Computed values

DFT-r2SCAN gives BaPdAu₂In₄ intermetallic (#166) a heat of formation of -0.49 eV/atom.

DFT-r2SCAN gives YbAuIn₂ intermetallic (#63) (remark: metallic, and in good metals electrons carry most of the heat) a B/G of 2.03, a longitudinal wave speed c_L of 3.31 km/s, a transverse elastic wave velocity v_t of 1.80 km/s, a Debye velocity of 2.01 km/s, a Debye temp. of 210 K and a minimum lattice thermal conductivity of 0.47 W/m·K.

DFT-r2SCAN predicts that ZrTiPt2Sn2 (Pm) has an electron effective mass m* of 1.20 m_0.

r²SCAN+rVV10 gives Cs₂AgAlCl₆ (cesium silver aluminum chloride) (#164) an average volume per atom of 28.0 Å3/atom.

DFT-r2SCAN predicts that TlCd₂InF₈ (thallium cadmium indium fluoride) (#10) has a valence-band hole effective mass at an angle of 18° to a of 0.72 m_0, a hole effective mass along the b axis of 3.0 m_0 and a hole mass 18° off the ab-plane normal of 7.4 m_0.

r²SCAN+rVV10 predicts that Sn₂P₂S₆ (#12) has a density of 3.21 g cm⁻³. As measured, Sn2P2S6 (monoclinic, first modification) has a density of 3.54 g/cm³.

DFT-r2SCAN predicts that BaRhInGe (barium rhodium indium germanide) (#129) has a Ba 5p orbital occupancy per atom of 6.0, a centre of gravity of the occupied Ba 5p states with respect to the Fermi energy of -14.12 eV, a Rh 4d orbital occupancy per atom of 8.4, a centre of gravity of the occupied Rh 4d states with respect to the Fermi energy of -2.87 eV, an In 5s orbital occupancy per atom of 1.3 and a centre of gravity of the occupied In 5s states with respect to the Fermi energy of -5.19 eV.

r²SCAN+rVV10 gives KZnSb (potassium zinc antimonide) (#187) a mean net atomic charge of K from Bader analysis of 0.78 e, a mean net atomic charge of Zn from Bader analysis of 0.15 e and a mean net atomic charge of Sb from Bader analysis of -0.93 e.

DFT-r2SCAN predicts that ScPt5Zn4 (P4/mmm) has an absorption cross section per particle volume (C_abs/V) for a small sphere immersed in water, 400 to 700 nm of 19 μm²/μm³ and an absorption cross section per particle volume (C_abs/V) for a small sphere immersed in water, 700 to 1350 nm of 4.4 μm²/μm³.

DFT-r2SCAN gives LaGdNi₄In₂ intermetallic (#25) a principal EFG component V_zz at the La site of -3.81 ×10²¹ V/m², a La quadrupolar asymmetry parameter η_Q of 0.04, a magnitude of e²qQ/h at the La site of 19.0 MHz, a maximum lanthanum nuclear quadrupole resonance (NQR) frequency of 4.06 MHz, a principal EFG component V_zz at the Gd site of 5.54 ×10²¹ V/m² and a Gd quadrupolar asymmetry parameter η_Q of 0.19.

r²SCAN+rVV10 gives LiIn₂PuBr₆ (lithium indium plutonium bromide) (#148) a shortest Li–Br bond length of 2.70 angstrom, a shortest Pu–Br bond length of 2.86 angstrom and a shortest In–Br bond length of 3.31 angstrom.

DFT-r2SCAN gives Ni₂GaGe₃ (nickel gallium germanide) (#20) an average volume per atom of 14.5 Å3/atom.

r²SCAN+rVV10 predicts that C₆H₁₆I₂N₂Pd (#15) has a magnitude of e²qQ/h at the I site of 963 MHz and a maximum iodine nuclear quadrupole resonance (NQR) frequency of 287 MHz.

r²SCAN+rVV10 predicts that LiCeBr₅ (lithium cerium bromide) (#15) has an average volume per atom of 33.8 Å3/atom.

DFT-r2SCAN predicts that Na3AcPu2S6 (C2/m) has an effective electron mass at 3° to the a direction of 25 m_0.

DFT-HSE06 predicts that Rb₂PdSe₂ (rubidium palladium selenide) (#71) has a calculated band gap E_g of 1.83 eV.